formula	space group	case	functional	remark	result	observed
moissanite-6H (carborundum)	-	-	LDA	-	hole effective mass (harmonic mean over directions) 0.638 m₀; 50th-percentile optical transition energy 7.315 eV	hole mass = 1 m_e (6H)
SiN2	Pa-3	+2.4% biaxial strain in the (001) plane	GFN1-xTB (tight binding)	doubtful	hole effective mass (harmonic mean over directions) 1.197 m₀	-
C₅H₄N₂O₂	P2₁/m, No. 11	uniaxial strain ε = -1% along [010]	HSE06+D3	doubtful	hole effective mass (harmonic mean over directions) 6.625 m₀	-
CaSb₄	P2₁/c, No. 14	-	LDA	doubtful	hole effective mass (harmonic mean over directions) 0.447 m₀	-
Ag₂YGaGeO₆	C2, No. 5	1.5 GPa	r2SCAN	-	hole effective mass (harmonic mean over directions) 1.783 m₀	-
Pb₃Zn₅S₆Te₂	P3m1, No. 156	in the Cd₃Zn₅S₆Te₂ lattice	HISS+SOC	doubtful	hole effective mass (harmonic mean over directions) 0.322 m₀	-
YGaN2	R-3m	-	r2SCAN-L	-	hole effective mass (harmonic mean over directions) 0.746 m₀	-
CsLi₂AsO₄	I4̄2m, No. 121	-	r2SCAN	doubtful	hole effective mass (harmonic mean over directions) 1.360 m₀	-
Ca₃In₄O₉	R32, No. 155	-	EV93	doubtful	hole effective mass (harmonic mean over directions) 1.742 m₀	-
C₄H₃F₂N	Pbca, No. 61	-	rVV10	doubtful	hole effective mass (harmonic mean over directions) 2.869 m₀	-
Ba₂CoZnO₂S₂	P3m1, No. 156	(0001) biaxial strain, ε_∥ = +3.6%, ε_⊥ = 0	r2SCAN	-	hole effective mass (harmonic mean over directions) 3.750 m₀; maximum spin magnetic moment on a single atom 2.529 μ_B; E_strained − E_unstrained 22.27 meV/atom; average in-plane stress (tensile positive) 4.497 GPa	-
ordered Sn₀.₂₅Ge₀.₅Si₀.₂₅O₂	Cmmm, No. 65	uniaxial strain ε = +1.6% along [010]	LDA	-	hole effective mass (harmonic mean over directions) 1.424 m₀	-
AsS₂	C2/m, No. 12	uniaxial strain ε = -1% along [010]	rev-vdW-DF2	-	hole effective mass (harmonic mean over directions) 0.431 m₀; E_strained − E_unstrained 0.557 meV/atom; uniaxial stress σ (positive in tension) -0.758 GPa	-
Sr3SiO	Pnma	+2.25% shear strain between [010] and [001]	r2SCAN	-	hole effective mass (harmonic mean over directions) 0.236 m₀; E_strained − E_unstrained 1.467 meV/atom; shear stress component 0.807 GPa	-
Sc₂Se₂S	R3m, No. 160	-	TASK	-	hole effective mass (harmonic mean over directions) 0.919 m₀	-
PbCd₄S₃Se₂	C2/m, No. 12	-	PBEsol	doubtful: the gap is so narrow that the bands may be inverted	hole effective mass (harmonic mean over directions) 0.370 m₀	-